First-principles data

Q: What does LAK on r²SCAN geometries give for an O atom (bonded to 1 In, 1 Ga and 2 Zn; 2.85 Å from the defect) at interstitial H (charge -1; as H on metal; nearest metals Ga at 1.6 Å, Zn at 1.8 Å, Zn at 2.9 Å, Zn at 3.2 Å and Zn at 3.3 Å) in amorphous InGaZnO4 (a-InGaZnO4) (remark: such values missed their lab check; a learned potential made the glass; the structure isn't a minimum in HSE06; usually not the lowest form at this charge)?
A: The ¹⁷O C_Q is -2.21 MHz.